Computed values

We ran LDA on ZrO2 (polar orthorhombic Pca2₁) doped with Sc on 12.5% of the cation sublattice and charge-balanced by vacancies on 3.12% of O sites (zero pressure, one Zr28Sc4O62 SQS) (remark: not checked against measurements; the polar phase is strongly distorted) and found that its B_H is 213 GPa and its G_VRH is 82 GPa. We ran ωB97M-V/SMD//B3LYP-D4 on water-induced Si–F bond rupture facilitated by HF in Si(OSiH3)2(OH)–F (a cluster mimicking fluorinated SiO2) under aqueous conditions (3 added explicit waters, c(etchant) = 1 mol/L, along the associative path) (remark: this method missed its lab check) and found that its electronic energy of the product complex relative to the isolated reactants is -21.6 kJ mol⁻¹. When an isolated pair of neutral Ba and W atoms (lowest electronic state found, relative to the separate atoms) is calculated with scalar-relativistic MP2 (remark: not checked against measurements), the potential energy of interaction with the atoms 0.4 Å apart is 8696.7 eV, the potential energy of interaction with the atoms 0.8 Å apart is 810.2 eV, the potential energy of interaction with the atoms 0.9 Å apart is 501.3 eV, the potential energy of interaction with the atoms 1 Å apart is 318.0 eV and the potential energy of interaction with the atoms 1.1 Å apart is 204.4 eV. When gaseous Zn(tBu)2 (name: bis(tert-butyl)zinc) is calculated with ωB97X-D3(BJ), the net Hirshfeld charge on the Zn atom is 0.49 e and the Hirshfeld charge on each tert-butyl ligand is -0.24 e. We ran HSE06 on r2SCAN geometries on an O atom (bonded to 1 In, 2 Ga and 1 Zn at 1.88 to 2.18 Å) in amorphous InGaZnO4 (defect-free, quenched sample 7) (remark: such values missed their lab check; a learned potential made the glass) and found that its ¹⁷O quadrupole coupling C_Q (eQV_zz/h) is -3.31 MHz. When cubic (B1) AlN with 12.5% Zn on the cation sublattice and 4.17% compensating vacancies on the N sublattice (zero pressure, one Al42Zn6N46 SQS) is calculated with r2SCAN+rVV10, the mean net Bader charge of Al is 2.53 e, the mean net Bader charge of Zn is 1.14 e and the mean net Bader charge of N is -2.46 e. When interstitial O segregated to the NiAl(110)/WC-structured TaN(0001) interface with Ta termination of the TaN (1 solute per 1.51 nm², 13:20 surface unit cell match, twist angle 16.1°, TaN strain 1.5% and -0.6%) is calculated with r2SCAN (remark: this method missed its lab check; an idealized interface, with no sites tried inside the TaN; the host has moments that may be an artifact; the conductor would break within itself first), the ΔW_sep per solute atom (Rice-Wang), solute on the NiAl fracture surface, negative for embrittlement is -0.14 eV and the areal change in work of separation caused by the solute (negative if embrittling), solute on the NiAl fracture surface is -0.01 J/m². When glassy Cu50Ta50 (non-spin-polarized, neighbour cutoff = sum of covalent radii + 0.45 Å) is calculated with r2SCAN (remark: a learned potential made the glass), the average Cu–Cu coordination number is 5.39, the mean Cu-Ta coordination number (Ta around central Cu) is 6.03, the mean Ta-Cu coordination number (Cu around central Ta) is 6.03 and the average Ta–Ta coordination number is 8.28. When the gas-phase ion-pair formation e⁻ + YCl2(SMe) → YCl2⁺ + SMe⁻ + e⁻ is calculated with r2SCAN-D4//ωB97X-D3(BJ) (remark: not checked against measurements), the thermodynamic threshold (T = 0 K) is 8.52 eV. We ran r2SCAN+rVV10//rev-vdW-DF2 on SiHCH3 adsorbate on NbSi2(10-12), Si-terminated (remark: the same calculation in rev-vdW-DF2 missed its lab check) and found that its E_form (ref. CH4(g), SiH4(g), H2(g)) is -0.74 eV. We ran RPBE on rescaled r2SCAN geometries on an unsupported nanowire of diameter 0.99 nm with its axis along [111], made of Nb (Im-3m) (temperature 300 K, axial current flow, 12 atoms in the 1D unit cell) (remark: not checked against measurements; the relaxation wasn't fully converged; functionals differ widely on its moments) and found that its G_ball is 13.1 G₀, its ballistic Landauer conductance per cross-sectional area G/A is 1.32 ×10¹⁵ S/m², its ballistic conductance per unit area relative to bulk is 0.716 and its σ/σ_bulk in the constant relaxation time approximation with τ = τ_bulk is 0.431. We ran HSE06 on r2SCAN geometries on glide on (111) with slip vector 1/2[1-10] in beryllium telluride BeTe (F-43m) (shuffle-type slip plane) (remark: not checked against measurements) and found that its unstable stacking fault energy γ_usf with in-plane relaxation also allowed is 1115 mJ/m². When aqueous-phase Si–C scission by F⁻ in the SiF3-CH2SiH3 cluster model of SiC or SiCO (3 added explicit waters, c(etchant) = 1 mol/L, along the associative path) is calculated with DLPNO-CCSD(T)/CBS//B3LYP-D4 plus ωB97M-V/SMD solvation (remark: this method missed its lab check), the Gibbs free energy of the reactant complex relative to the separated reactants at 25 °C is 35.5 kJ mol⁻¹, the relative free energy ΔG of the adduct IM1 at 25 °C (separated reactants taken as zero) is -8.8 kJ mol⁻¹, the Gibbs free energy change ΔG on going from the separated reactants to the second TS (Si–O bond formation) at 25 °C is 17.7 kJ mol⁻¹, the second-intermediate free energy referenced to the free reactants (adduct, 25 °C) is 19.6 kJ mol⁻¹, the Gibbs energy of the third transition state relative to the separated reactants (Si-C breaks and H transfer, 25 °C) is 122.2 kJ/mol and the relative Gibbs energy of the post-reaction complex (25 °C, separated reactants as zero) is -98.8 kJ mol⁻¹. When the Σ11 (441)/(-2-25)[1-10] asymmetric tilt grain boundary in rock-salt TiN is calculated with PBEsol + Landauer transport (remark: the same calculation in r2SCAN missed its lab check on pure metals' clean boundaries), the resistance-area product is 1.79 fΩ m², the mean probability of electron backscattering into the (441) grain for incidence from that grain is 69.6 %, the mean probability of electron backscattering into the (-2-25) grain for incidence from that grain is 69.1 % and the conductance per area from the Landauer formula is 0.3881 ×10¹⁵ S/m². When the SiCl3CH2SiCl2⁻ + Cl dissociation channel of isolated CH2(SiCl3)2⁻ (parent molecule: bis(trichlorosilyl)methane) is calculated with ωB97M-V//ωB97X-D3(BJ) (remark: not checked against measurements), the D(0 K) is 2.66 eV. When gaseous 1,2,4,5-C6H2F4 (name: 1,2,4,5-tetrafluorobenzene) is calculated with ωB97M-V//ωB97X-D3(BJ), the E(cation//cation) − E(cation//neutral) is -0.36 eV.